formula, symmetry, case, theory, result
CdSnO3 (cadmium metastannate), C2/m, "N_O center (next to 3 Cd and 1 Sn), 16.7% N", PBE+D3(BJ), computed occupied-unoccupied gap 0.000 eV
SiGe5N8, Pm, "C_N center (site 5 of 8), 1 in 16", PBE0@PBE, computed occupied-unoccupied gap 2.754 eV; total magnetic moment per cell 1 μB; highest spin magnetic moment among all atomic sites 0.247 μB